Computed values

According to TASK, near-interfacial V_O in an amorphous HfO2/InGa3Zn2O8 bilayer, both layers amorphous (interface 2, depth 4.0 Å into a-InGa3Zn2O8, CN(Ga) = 1, CN(In) = 3) (remark: one site in one model; the glass itself may hold the carrier; includes a wider rearrangement of the stack; not converged with the cell's size; a lower structure may be missing; the same calculation in HSE06 missed its lab check) has a transition level above valence band of amorphous InGa3Zn2O8 (+2/0) of 2.02 eV. According to HISS, missing O atom with N added, near the boundary of amorphous Al2O3 on amorphous InGa3Zn2O8 (within non-crystalline InGa3Zn2O8, 2.6 Å from interface no. 1) (remark: one site in one model; includes a wider rearrangement of the stack; the same calculation in HSE06 missed its lab check) has a transition level above valence band of amorphous InGa3Zn2O8 (+2/+1) of 1.72 eV.